Computed values

[r2SCAN] BaAlSi (P-6m2): theoretical density = 3.82 g/cm^3, energy relative to competing phases = -30 meV/atom, cohesive energy per atom = 3.90 eV atom⁻¹, electronic density of states at the Fermi level N(EF) = 0.46 per eV per atom